## homogeneous gas-phase protolytic reaction between Rh(OH)2Cl and H2O producing Rh(OH)3 and HCl
PBE0-D3(BJ)//ωB97X-D3(BJ) results
remark: the same calculation in ωB97M-V missed its lab check on activation energies; the saddle lies below the separated products
enthalpy of activation at 298 K (singlet pathway, from separated reactants): 49.8 kJ/mol

## reaction Ru(CO)5(g) + Al(CH3)3(g) → RuAl(s) + 3/2 C2H6(g) + 5 CO(g)
ωB97M(2) with measured sublimation enthalpies and rev-vdW-DF2's formation energy of the solid results
remark: the same calculation in ωB97M-V missed its lab check
reaction enthalpy ΔH at T = 298 K: 0.36 eV

## Ce-doped polar orthorhombic ZrO2 (Pca2₁) with Ce on 12.5% of cation sites, (001) film at +2% biaxial strain, one quasi-random Zr28Ce4O64 cell, lowest unconstrained path found for polarization reversal in 32 formula units
LDA results
remark: not checked against measurements; the path passes a structure below both polar states
ferroelectric switching barrier: 18.6 meV per formula unit

## Hf [P63/mmc, no. 194], interstitial Ir (Ir_i) diffusion
PBEsol on r²SCAN geometries results
remark: not checked against measurements; a lower path may be missing
highest saddle-point energy along the Ir diffusion path relative to bulk Ir: 1.38 eV

## α-Ga2O3 (R-3c) with Hf on 1.56% of the Ga sites (6.5×10²⁰ cm⁻³), periodic array of neutral dopants, at the undoped r2SCAN lattice, no spin-orbit coupling
r²SCAN results
remark: not checked against measurements
Fermi energy measured from the bottom of the conduction band for rigid filling of the undoped host bands with as many electrons: 0.883 eV
density of states at E_F with the host bands unperturbed and E_F shifted to give the same electron concentration: 1.3e+21 per eV per cm³

## *CH3CH2OH → *CH3CHOH + *H on Ru(0001) predosed with chlorine to 5.9 atoms nm⁻², 1.02 nm² cell
rev-vdW-DF2 results
remark: this method missed its lab check on clean surfaces' barriers
barrier height from the adsorbed reactant to the transition state: 0.93 eV
transition-state energy relative to the separately adsorbed products: 0.63 eV
ΔΔE_TS (covered − clean, each vs. gas phase): 0.15 eV

## Sr/1T-HfS2 monolayer with one upper-face S monovacancy (one Sr atom, no substrate)
rev-vdW-DF2 on r²SCAN+rVV10 geometries results
remark: not checked against measurements; the path didn't fully converge; assumes that the spin changes freely
out-of-plane diffusion barrier across the sheet from the top side, from the landing site: 3.11 eV
E_a for penetration of the sheet from below, from the landing site: 2.82 eV

## interstitial H in amorphous In2O3 (in cells of 150 atoms), 150-atom sample no. 5, Fermi level at the conduction band minimum, against ½H2
HSE06 (relaxed in HSE06) results
remark: a learned potential made the glass; not checked against measurements
lowest defect formation energy over all sites, charge state +1: -1.51 eV
formation energy of the charge -1 defect at its most stable site, with only hydrides counted in the -1 state: 1.54 eV
lowest formation energy over all sites for a hydroxyl next to two trapped electrons at charge -1: 1.16 eV

## SiH3 on the Si-terminated tetragonal WSi2(112) surface at an initial F coverage of 14.5 atoms/nm², 1.24 nm² cell
rev-vdW-DF2 results
remark: the surface itself rearranges; the layer rearranges into a higher form than its reference, and a lower one may exist; the layer has a lower arrangement that the search missed; may include a further rebuilding of the surface
shortest Si-Si bond length at the adsorbate/surface interface: 2.40 Å
largest Si-H bond length inside the adsorbate: 1.49 Å

## ZnO, vacancy–S complex (Va_Zn–S_O), charge 0, Cs symmetry, local vibrational mode: the 2nd highest of 4 found about its light atoms, mostly of atoms other than the defect's S, in a phonon gap
HSE06 at r²SCAN's lattice results
remark: its lab check passed, but had no case like this
harmonic vibrational frequency: 377 cm-1

## Ti2N [P42/mnm, no. 136], Bi at the Ti position (Bi_Ti), rich limits set by the pure elements or spontaneous vacancies, ignoring other compounds
optB86b-vdW on r²SCAN geometries results
remark: not checked against measurements
Bi impurity formation energy in the Ti-rich limit, referenced to bulk Bi: 5.34 eV
Bi impurity formation energy in the N-rich limit, referenced to bulk Bi: 3.16 eV

## amorphous InZnO_x (In/Zn = 2/1), Zn atom (bonded to 5 O; 2.44 Å from the defect) at interstitial H (charge +1; as a hydroxyl; nearest metals Zn at 2.4 Å, Zn at 2.5 Å, Zn at 2.5 Å, In at 2.8 Å and Zn at 2.9 Å)
LAK on r²SCAN geometries results
remark: such values missed their lab check; a learned potential made the glass
nuclear quadrupole coupling constant C_Q of ⁶⁷Zn: 19.3 MHz

## monoclinic HfO2 [P21/c, no. 14], Li–Ti complex (Li_i–Ti_Hf), charge 0, spin 1/2, about C1 symmetry, nucleus: Hf with 7 O at 2.06 to 2.26 Å, 3.39 Å from the atom with the most spin
HSE06 results
remark: hardly checked against measurements for such a metal; the isotropic part lacks core polarization
¹⁷⁷Hf A-tensor eigenvalue of smallest magnitude: 5.24 MHz
principal component of A(¹⁷⁷Hf) with the second-largest magnitude: 5.55 MHz
¹⁷⁷Hf principal hyperfine coupling constant (largest in magnitude): 6.06 MHz

## alpha-Al2O3 [R-3c], Cd on Al's site, charge 0, spin 1/2, about C1 symmetry, nucleus: O with 3 Al at 1.83 to 1.95 Å and 1 Cd at 2.23 Å, 2.67 Å from the atom with the most spin
DD-PBE0 on HSE06 geometries results
a_iso(¹⁷O): -8.34 MHz
anisotropic part b of the ¹⁷O hyperfine interaction (A∥ = a_iso + 2b): -11.2 MHz
C_Q(¹⁷O): 2.49 MHz
Voronoi spin population of the atom: 0.061 electrons

## the gas-phase oxidative addition WCp2 + SiH2Cl2 → W(SiH2Cl)Cp2Cl
ωB97M-V//ωB97X-D3(BJ) results
tunneling factor κ from the Eckart model at 100 °C for the triplet pathway's highest transition state: 1
tunneling factor κ from the Eckart model at 200 °C for the triplet pathway's highest transition state: 1
tunneling factor κ from the Eckart model at 300 °C for the triplet pathway's highest transition state: 1
tunneling factor κ from the Eckart model at 400 °C for the triplet pathway's highest transition state: 1

## GaP, O–Cd complex (O_P–Cd_Ga), charge -1, spin 1/2, about C3v symmetry, nucleus: Cd with 1 O at 2.43 Å and 3 P at 2.52 Å, part of the defect, 3.49 Å from the atom with the most spin
DD-PBE0 on HSE06 geometries results
remark: this charge is never the stable one; probably depends on the cell's size
Voronoi spin population of the atom: 0.054 electrons